Simulation summary

TiS3 in P21/m, (10-1) surface, ending in half a plane of S over Ti, half a plane of S and S, from the bulk band edges by r²SCAN+rVV10 => electron affinity 4.9 eV
Eu3Al2As4 (10-1) surface in No. 15, top layer Al, then EuAs by r²SCAN+rVV10 => E_vac − E_F 3.0 eV
YPuBr5 in No. 11 by r²SCAN+rVV10 => total magnetic moment per atom 0.9 μ_B/atom
V2Te2O9 in No. 14, vacancy on the vanadium sublattice, at (0.29, 0.54, 0.26) on a 4e lattice site by r²SCAN with HSE06 band edges => number of unpaired electrons in the -5 charge state 0.00